Compound & Symmetry & System & Functional & Remark & Result \\
\hline
MoPd3 & I4/mmm & - & LDA+SOC & - & density of states within about 0.2 eV of the Fermi level 0.759 states/eV per atom \\
SrCaNi2Zn & Imm2 & with the lattice vectors of SrCaPd2Zn & DFT-PBEsol & - & density of states within about 0.2 eV of the Fermi level 0.558 states/eV per atom \\
MoCoRh5Pb & Pmmm & - & hybrid DFT (HSE06) & - & density of states within about 0.2 eV of the Fermi level 0.436 states/eV per atom \\
NiAuSn & I4/mmm & - & DFT-PBEsol & - & density of states within about 0.2 eV of the Fermi level 0.662 states/eV per atom \\
Ti2HfMo2 & R-3m & with the lattice vectors of Ti2TaMo2 & r2SCAN+SOC & - & density of states within about 0.2 eV of the Fermi level 1.106 states/eV per atom \\
CaCuGeSi2 & I4mm & - & HSE03 & - & density of states within about 0.2 eV of the Fermi level 0.182 states/eV per atom \\
Ti4TaV3Mn2 & Amm2 & +1% uniaxial strain parallel to [100] & r2SCAN+SOC & - & density of states within about 0.2 eV of the Fermi level 1.255 states/eV per atom; energy relative to the unstrained cell 0.731 meV/atom; uniaxial stress, positive in tension 1.595 GPa \\
SrRhGe3 & I4mm & - & DFT-PBEsol & - & density of states within about 0.2 eV of the Fermi level 0.349 states/eV per atom; shear modulus (Hill average) 40.90 GPa; Young's modulus (Hill average) 106.7 GPa; elastic constant C11 143.5 GPa; elastic constant C12 54.80 GPa; elastic constant C13 67.33 GPa \\
MgV4GaC2 & P-6m2 & - & hybrid DFT (HSE06) & - & density of states within about 0.2 eV of the Fermi level 0.364 states/eV per atom \\
TaRhAl & Imma & - & DFT-PBEsol & - & density of states within about 0.2 eV of the Fermi level 0.981 states/eV per atom; shear modulus (Hill average) 98.33 GPa; Young's modulus (Hill average) 256.5 GPa; Poisson's ratio (Hill average) 0.304; longitudinal speed of sound in a polycrystal 5.511 km/s; transverse speed of sound in a polycrystal 2.922 km/s \\
Sc4NbTe4 & C2/m & - & hybrid DFT (HSE06) & - & density of states within about 0.2 eV of the Fermi level 0.445 states/eV per atom \\
rock-salt vanadium carbide & Fm-3m & applied [110]–[001] shear of +2.25% & DFT (LDA) & - & density of states within about 0.2 eV of the Fermi level 0.547 states/eV per atom; mean Fermi velocity 4.764 10⁵ m/s \\
CoPt4 & I4/m & - & DFT (r2SCAN) & - & density of states within about 0.2 eV of the Fermi level 0.963 states/eV per atom; spin polarisation near the Fermi level -38.66 %; largest spin moment on one atom 2.248 μB \\
LuZn & Pm-3m & with the lattice vectors of ScZn & rev-vdW-DF2 & - & density of states within about 0.2 eV of the Fermi level 0.935 states/eV per atom; mean Fermi velocity 3.448 10⁵ m/s; shear modulus (Hill average) 48.10 GPa; Young's modulus (Hill average) 126.0 GPa; elastic constant C11 144.5 GPa; elastic constant C12 92.89 GPa \\
CoIrF6 & R-3 & at 3 GPa & vdW-DF-cx & - & density of states within about 0.2 eV of the Fermi level 0.857 states/eV per atom; spin polarisation near the Fermi level -60.71 %; largest spin moment on one atom 2.775 μB \\
Zr5Si & R32 & - & OFR2 & - & density of states within about 0.2 eV of the Fermi level 0.925 states/eV per atom \\
Sr2ScRuO6 & Fm-3m & - & DFT-PBEsol & not the ground state & density of states within about 0.2 eV of the Fermi level 0.326 states/eV per atom; spin polarisation near the Fermi level 24.81 %; shear modulus (Hill average) 89.37 GPa; Young's modulus (Hill average) 226.7 GPa; elastic constant C11 320.1 GPa; elastic constant C12 84.36 GPa \\
CrAu8 & I4/mmm & - & DFT (r2SCAN) & - & density of states within about 0.2 eV of the Fermi level 0.305 states/eV per atom; spin polarisation near the Fermi level -9.32 %; largest spin moment on one atom 3.982 μB \\
RhPt5 & Cmmm & - & hybrid DFT (HSE06) & - & density of states within about 0.2 eV of the Fermi level 1.315 states/eV per atom; shear modulus (Hill average) 20.55 GPa; Young's modulus (Hill average) 60.15 GPa; Poisson's ratio (Hill average) 0.464; longitudinal speed of sound in a polycrystal 3.898 km/s; transverse speed of sound in a polycrystal 1.012 km/s \\
VAs4 & C2/c & - & DFT (r2SCAN) & - & density of states within about 0.2 eV of the Fermi level 0.492 states/eV per atom; shear modulus (Hill average) 56.48 GPa; Young's modulus (Hill average) 140.7 GPa; Poisson's ratio (Hill average) 0.246; longitudinal speed of sound in a polycrystal 5.270 km/s; transverse speed of sound in a polycrystal 3.060 km/s \\
BaPd2 & P6/mmm & - & MS-B86bl & - & density of states within about 0.2 eV of the Fermi level 0.183 states/eV per atom; mean Fermi velocity 4.633 10⁵ m/s \\
Ir2PdCd3 & Cmmm & - & DFT-PBEsol & - & density of states within about 0.2 eV of the Fermi level 0.550 states/eV per atom \\
V4NiPd & Cmmm & biaxially strained by +3% in the (001) plane & DFT (LDA) & - & density of states within about 0.2 eV of the Fermi level 1.131 states/eV per atom \\
YAgAs & P-6m2 & - & optB88-vdW & - & density of states within about 0.2 eV of the Fermi level 0.594 states/eV per atom; mean Fermi velocity 4.252 10⁵ m/s \\
SrAg2GaZn & Imm2 & - & DFT (LDA) & doubtful: it relaxed to a cell whose proportions differ from the given one's by over 8% & density of states within about 0.2 eV of the Fermi level 0.495 states/eV per atom \\
Y2Pt2In & Immm & - & hybrid DFT (HSE06) & - & density of states within about 0.2 eV of the Fermi level 0.419 states/eV per atom \\
Au3Si & I4/mcm & with the lattice vectors of Ir3Si & DFT (r2SCAN) & - & density of states within about 0.2 eV of the Fermi level 0.322 states/eV per atom \\
MgHg3O4 & I4/mmm & - & LAK & - & density of states within about 0.2 eV of the Fermi level 0.077 states/eV per atom \\
TiPdIn & Cmcm & - & AM05 & - & density of states within about 0.2 eV of the Fermi level 0.866 states/eV per atom; spin polarisation near the Fermi level -10.23 %; largest spin moment on one atom 0.325 μB \\
Ti2ZrRh & P4/mmm & - & DFT (LDA) & - & density of states within about 0.2 eV of the Fermi level 1.119 states/eV per atom; mean Fermi velocity 2.750 10⁵ m/s \\
CaMoAsO6 & P312 & with the lattice vectors of BaMoAsO6 & PBEsol+U & - & density of states within about 0.2 eV of the Fermi level 0.302 states/eV per atom \\
PtNiGeSi & Pmm2 & at 5 GPa & SOGGA & - & density of states within about 0.2 eV of the Fermi level 0.244 states/eV per atom; mean Fermi velocity 6.314 10⁵ m/s \\